{"compound": "FeCo3Ni3Ge", "space_group": "P4mm", "method": "PBE+rVV10L", "density of states within about 0.2 eV of the Fermi energy [states/eV per atom]": 0.909, "degree of spin polarisation around EF [%]": -39.97, "maximum spin magnetic moment on a single atom [Bohr magnetons]": 2.533}
{"compound": "Zr2SiAs", "space_group": "Pmn21", "method": "DFT (PBEsol)", "density of states within about 0.2 eV of the Fermi energy [states/eV per atom]": 0.441}
{"compound": "HfZrN2", "space_group": "P-6m2", "system": "-1.5% biaxial strain in the (11-20) plane", "method": "DFT (PBE)", "density of states within about 0.2 eV of the Fermi energy [states/eV per atom]": 0.251, "E_strained − E_unstrained [meV per atom]": 9.687, "half-trace of the in-plane stress tensor (compression negative) [GPa]": -8.858}
{"compound": "Pt1 Se4 Ta1", "space_group": "P2/m, monoclinic", "system": "external pressure of 2 GPa", "method": "vdW-DF", "density of states within about 0.2 eV of the Fermi energy [states/eV per atom]": 0.587}
{"compound": "Cu4 Rb1 S3", "space_group": "P4/mmm, tetragonal", "method": "DFT (PBE)", "density of states within about 0.2 eV of the Fermi energy [states/eV per atom]": 0.517}
{"compound": "hcp platinum", "space_group": "P6_3/mmc, hexagonal", "system": "(0001) plane strained biaxially by +4.5%", "method": "DFT (PBEsol)", "remark": "doubtful", "density of states within about 0.2 eV of the Fermi energy [states/eV per atom]": 2.241}
{"compound": "β-Pd3Mg", "space_group": "Pm-3m", "method": "DFT-LDA", "density of states within about 0.2 eV of the Fermi energy [states/eV per atom]": 0.877, "⟨vF⟩ [10⁵ m/s]": 3.415}
{"compound": "BiFeO3 (bismuth ferrite)", "space_group": "R3m, rhombohedral", "method": "DFT (PBE)", "density of states within about 0.2 eV of the Fermi energy [states/eV per atom]": 0.521, "degree of spin polarisation around EF [%]": -57.46, "maximum spin magnetic moment on a single atom [Bohr magnetons]": 2.756, "experiment": "BiFeO3 (R3c): ordered moment 3.75 μB (for Fe)"}
{"compound": "ordered Sn0.5Si0.5C", "space_group": "Pmm2, orthorhombic", "method": "DFT-LDA", "density of states within about 0.2 eV of the Fermi energy [states/eV per atom]": 0.347, "⟨vF⟩ [10⁵ m/s]": 6.342}
{"compound": "ordered Pt3Ga0.5Al0.5", "space_group": "P4/mmm, tetragonal", "system": "external pressure of 1.5 GPa", "method": "DFT (r2SCAN)", "density of states within about 0.2 eV of the Fermi energy [states/eV per atom]": 0.626}
{"compound": "Au (gold)", "method": "DFT (PBE)", "density of states within about 0.2 eV of the Fermi energy [states/eV per atom]": 0.282, "⟨vF⟩ [10⁵ m/s]": 13.45}
{"compound": "Mo2N", "space_group": "R-3m", "method": "PBE+D3(BJ)", "density of states within about 0.2 eV of the Fermi energy [states/eV per atom]": 0.572, "⟨vF⟩ [10⁵ m/s]": 4.058}
{"compound": "Ag1 Co1 Si2", "space_group": "Pmn2_1, orthorhombic", "system": "external pressure of 6 GPa", "method": "DFT (PBE)", "density of states within about 0.2 eV of the Fermi energy [states/eV per atom]": 0.388}
{"compound": "Co3 Fe2 Ni3", "space_group": "Pmmm, orthorhombic", "method": "DFT (PBE)", "density of states within about 0.2 eV of the Fermi energy [states/eV per atom]": 0.816, "degree of spin polarisation around EF [%]": -57.24, "maximum spin magnetic moment on a single atom [Bohr magnetons]": 2.675}
{"compound": "C1 Fe1 Mn2 Sn1", "space_group": "P4/mmm, tetragonal", "system": "external pressure of 4 GPa", "method": "DFT (PBEsol)", "density of states within about 0.2 eV of the Fermi energy [states/eV per atom]": 0.928, "degree of spin polarisation around EF [%]": -13.40, "maximum spin magnetic moment on a single atom [Bohr magnetons]": 1.169}
{"compound": "TiS2", "space_group": "P-3m1", "system": "+1.5% biaxial strain in the (0001) plane", "method": "DFT (PBEsol)", "remark": "doubtful", "density of states within about 0.2 eV of the Fermi energy [states/eV per atom]": 0.169}
{"compound": "Ag4 Cd1 La2 Tl1", "space_group": "P4/mmm, tetragonal", "method": "DFT (PBE)", "density of states within about 0.2 eV of the Fermi energy [states/eV per atom]": 0.717, "G_VRH [GPa]": 10.88, "VRH-averaged elastic modulus E [GPa]": 30.76, "elastic stiffness constant C11 [GPa]": 73.76, "elastic stiffness constant C12 [GPa]": 50.97, "elastic stiffness constant C13 [GPa]": 53.37}
{"compound": "PdNiGe2", "space_group": "Pmn21", "system": "+0.5% uniaxial strain along [100]", "method": "DFT (PBE)", "density of states within about 0.2 eV of the Fermi energy [states/eV per atom]": 0.290, "E_strained − E_unstrained [meV per atom]": 0.024, "uniaxial stress (tension positive) [GPa]": 0.257}
{"compound": "α-magnesium", "system": "external pressure of 0.5 GPa", "method": "DFT (PBE)", "density of states within about 0.2 eV of the Fermi energy [states/eV per atom]": 0.429, "direction-averaged ωp [eV]": 7.763, "ħω_p,ab [eV]": 7.583, "free-carrier plasma energy in the c direction [eV]": 8.110, "orientationally averaged ρλ figure of merit [10⁻¹⁶ Ω m²]": 9.400, "ρ0λ within the basal plane [10⁻¹⁶ Ω m²]": 9.678}
{"compound": "ordered NiSi0.25Ge0.75", "space_group": "Pm, monoclinic", "system": "+2% strain applied along the [001] axis", "method": "DFT (r2SCAN)", "density of states within about 0.2 eV of the Fermi energy [states/eV per atom]": 0.297}
{"compound": "Ba3 C1", "space_group": "P6_3/mcm, hexagonal", "system": "(0001) plane strained biaxially by +1%", "method": "PBE+D3(BJ)", "density of states within about 0.2 eV of the Fermi energy [states/eV per atom]": 0.940}
{"compound": "As2 Nb3 V3", "space_group": "R32, rhombohedral", "system": "uniaxial strain ∥ [11-20]: +1.6%, transverse dimensions constant", "method": "DFT (r2SCAN)", "remark": "doubtful", "density of states within about 0.2 eV of the Fermi energy [states/eV per atom]": 0.502}
{"compound": "WNb2C3", "space_group": "P-3m1", "method": "DFT (PBE)", "density of states within about 0.2 eV of the Fermi energy [states/eV per atom]": 0.413}
{"compound": "NbMoS4", "system": "sheet", "method": "DFT (PBEsol)", "density of states within about 0.2 eV of the Fermi energy [states/eV per atom]": 0.479}
{"compound": "Nb1 O4 V1", "space_group": "Cmmm, orthorhombic", "method": "WC", "density of states within about 0.2 eV of the Fermi energy [states/eV per atom]": 0.574, "degree of spin polarisation around EF [%]": 82.97, "maximum spin magnetic moment on a single atom [Bohr magnetons]": 1.482}
{"compound": "Co4 Nb1 Ti1", "space_group": "F-43m, cubic", "system": "(001) plane strained biaxially by -0.75%", "method": "DFT-LDA", "density of states within about 0.2 eV of the Fermi energy [states/eV per atom]": 1.584, "maximum spin magnetic moment on a single atom [Bohr magnetons]": 0.000}
{"compound": "La2 Mo1 N4 V1", "space_group": "P-6m2, hexagonal", "method": "WC", "density of states within about 0.2 eV of the Fermi energy [states/eV per atom]": 0.369}
{"compound": "CuO (cupric oxide)", "space_group": "P4_2/mmc, tetragonal", "method": "MS2", "density of states within about 0.2 eV of the Fermi energy [states/eV per atom]": 0.524, "⟨vF⟩ [10⁵ m/s]": 3.190}
{"compound": "Au1 Fe2 Ga1", "space_group": "Fm-3m, cubic", "method": "revTPSS", "density of states within about 0.2 eV of the Fermi energy [states/eV per atom]": 0.827, "⟨vF⟩ [10⁵ m/s]": 3.531, "degree of spin polarisation around EF [%]": -57.97, "maximum spin magnetic moment on a single atom [Bohr magnetons]": 2.477}
{"compound": "costibite CoSbS", "space_group": "Pmn21", "system": "-2% biaxial strain in the (100) plane", "method": "DFT (PBEsol)", "remark": "doubtful", "density of states within about 0.2 eV of the Fermi energy [states/eV per atom]": 0.113}
{"compound": "Li2 P1 Pb1 Sb1", "space_group": "P4mm, tetragonal", "method": "DFT (PBEsol)", "remark": "doubtful", "density of states within about 0.2 eV of the Fermi energy [states/eV per atom]": 0.364}
{"compound": "Ba2 O6 Pb1 Sn1", "space_group": "P4/mmm, tetragonal", "method": "DFT-LDA", "density of states within about 0.2 eV of the Fermi energy [states/eV per atom]": 0.219}